DFT results

MgC2 [P4_2/mnm] (under biaxial strain of +0.8% in the (001) plane) was studied in r²SCAN, where its photon energy at which the absorption coefficient reaches 10 μm⁻¹ equals 4.968 eV, its reflectance at 589 nm equals 13.28 %, its real part of the complex refractive index at 589 nm equals 2.147, its optical extinction coefficient at a wavelength of 589 nm equals 0.000, its real part of the complex refractive index at 193 nm equals 2.894 and its optical extinction coefficient at a wavelength of 193 nm equals 1.916.